DFT results

| compound | space group | functional | result |
|---|---|---|---|
| Ni5Pt3Si4 | I-42m | mBEEF | formation energy per atom -0.58 eV/atom |
| tetragonal MgHf2Ni2 | P4/mbm | r²SCAN | cell length a 7.249 Å; lattice parameter c 3.171 Å; ρ 9.939 g/cc; average nearest-neighbour interatomic distance 2.671 Å; closest atom–atom distance 2.596 Å |